Simulation summary

* AgAl3In2Se8 [P-4]: DFT (LDA) computed E_g 0.53 eV
* Ni3AlSi2 [P4/mmm], at 2.5 GPa: DFT (LDA) N(E) within ~0.2 eV of E_F 0.258 states/eV per atom